Calculated properties

| Compound | Case | Method | Remark | Minimum W–W bond length [Å] | Largest bonded W–W distance [Å] | W–Cl bond length to the adsorbate [Å] | W–Ti bond length to the adsorbate [Å] |
|---|---|---|---|---|---|---|---|
| pristine tungsten (110) substrate | surface W atom (bonded to 10 W, and to Cl and Ti of the adsorbate; level with the adsorbate-free surface's top heavy atom; one of 4 alike) beside reacted TiCl4 (split into Cl2Ti (on W) and 2 × Cl (on W)), 0.88 nm⁻² coverage | r2SCAN+rVV10 | other products may be lower | 2.70 | 3.20 | 2.61 | 2.63 |